First-principles data

Compound & Theory & Remark & Theoretical insulator gap [eV] \\
\hline
GaN channel with an amorphous Zn$_{0.6}$Hf$_{0.4}$O$_{1.4}$ dielectric & dielectric-dependent PBE0 & a learned potential made the glass & 4.614 \\